Computed values

With MACE-MPA-0 (machine-learned potential), we obtain for a 2D sheet of iron cobalt telluride (FeCoTe2) (strained +2.25% along both in-plane axes) a strain-induced change in total energy of 4.822 meV per atom and an average in-plane stress σ2D (+ tensile, − compressive) of 0.960 N/m.
Calculations on defect pyrochlore AgTaO3 ((110) plane strained biaxially by +2.4%) with MACE-MPA-0 (machine-learned potential) yield a strain-induced change in total energy of 12.16 meV per atom and an average in-plane normal stress (+ tensile, − compressive) of 5.464 GPa.